First-principles data

Task: estimate the r²SCAN result for Mo4SnS8 [F-43m, #216].
Answer: average volume per atom 18.8 Å³/atom

Q: What does r2SCAN+rVV10 give for KSrSb [P63/mmc]?
A: The average volume per atom is 34.6 Å³/atom.